1. tetragonal Y<sub>2</sub>Cu<sub>3</sub>InGa<sub>4</sub> in P-4m2, neutral antisite In on the Y sublattice, relative to the pure elements, supercell of 30 atoms: DFT (PBEsol) formation energy E<sub>f</sub> 3.23 eV
2. TaSn4S6Se4 in P3m1, Bi substituting for Sn (site 2 of 4), 1 in 12: r2SCAN-L near-Fermi-level density of states (DOS, window half-width ≈ 0.4 eV) 0.227 states/eV per atom
3. CaYPt4Sn2 in P-6m2: r2SCAN-L near-Fermi-level density of states (DOS, window half-width ≈ 0.4 eV) 0.481 states/eV per atom
4. orthorhombic Ba<sub>2</sub>Sr<sub>3</sub>Pd in Immm: DFT (PBEsol) lowest optical-branch frequency at the BZ center (negative for an imaginary mode) 29.90 cm⁻¹
5. orthorhombic CsNa<sub>2</sub>H<sub>3</sub> in Immm: DFT (PBEsol) S-wave velocity of the polycrystalline material 2.099 km s⁻¹, Debye temperature derived from elastic moduli 258.6 K
6. Heusler Rh<sub>2</sub>NiSn, (110) surface plane, t<sub>film</sub> = 4.3 Å: r2SCAN meta-GGA (remark: doubtful) vacuum work function 4.59 eV
7. monoclinic Li<sub>5</sub>CuO<sub>4</sub> in C2/m: N12-SX strong-absorption onset (α = 10 μm⁻¹) 3.389 eV, optical reflectivity at a wavelength of 589 nm 12.23 %, refractive index at 589 nm 2.075, extinction coefficient k at 589 nm 0.000, refractive index at 193 nm 1.141, extinction coefficient k at 193 nm 0.777
8. CdSnSb<sub>2</sub>, (110) film, thickness of about 14 Å, with substitution of the outermost Sb by As: HSEsol E<sub>vac</sub> − E<sub>CBM</sub> 4.32 eV